DFT results

With DFT-r2SCAN, we obtain for Sb substituting for Hg in Hg2Zn5Se7 in Imm2 (1 in 4) a lattice constant a of 4.066 Å, a lattice constant b of 29.03 Å, a lattice constant c of 5.909 Å, a mean distance from the doped site to its 4 nearest neighbours of 2.876 Å and a change in volume per atom of 1.847 %. Calculations on Ba2SrRuO6 in R-3 with PBEsol+DMFT (remark: not the ground state) yield a largest lasting moment of a d shell in the paramagnet of 1.500 μB and a largest instantaneous moment of a d shell of 2.132 μB.